Simulation summary

1. γ-InSe (R3m) with Zn on 2% of the In sites (3.4×10²⁰ cm⁻³), bulk layered crystal, periodic array of neutral dopants, site beside 3 Se and 1 In (in its layer's lower half, along z), at the undoped r2SCAN+rVV10 lattice, site symmetry 3m, no spin-orbit coupling: LAK on r²SCAN+rVV10 geometries (remark: not checked against measurements; another form is close in energy, and other methods may prefer it) dopant scattering potential for holes (rms matrix element times cell volume, between states 0.62 Å⁻¹ apart and 0.27 eV from the band edge) 160 eV Å³
2. cubic BN (F-43m) with C/(C+N) = 1.56% (1.3×10²¹ cm⁻³), periodically repeated neutral impurity with 3m point symmetry, at the pure host's r2SCAN lattice constants, SOC not included: HSE06 on r²SCAN geometries (remark: not checked against measurements; another form is close in energy, and other methods may prefer it) dopant scattering potential for holes (rms matrix element times cell volume, between states 0.75 Å⁻¹ apart and 0.30 eV from the band edge) 17 eV Å³
3. AlSb (F-43m) at 6.25% Mg occupancy of the Al site (1.1×10²¹ Mg atoms per cm³), ordered neutral dopants, r2SCAN+rVV10 lattice parameters of the pristine host, spin-orbit coupling neglected: HSE06 on r²SCAN geometries (remark: not checked against measurements) dopant scattering potential for holes (rms matrix element times cell volume, between states 0.72 Å⁻¹ apart and 0.22 eV from the band edge) 81 eV Å³
4. boron-doped diamond (Fd-3m, 0.781% of C sites substituted, 1.4×10²¹ cm⁻³), periodic dopants in charge state q = 0, undoped lattice parameters from r2SCAN, w/o SOC: TASK on r²SCAN geometries (remark: not checked against measurements) dopant scattering potential for holes (rms matrix element times cell volume, between states 0.76 Å⁻¹ apart and 0.51 eV from the band edge) 21 eV Å³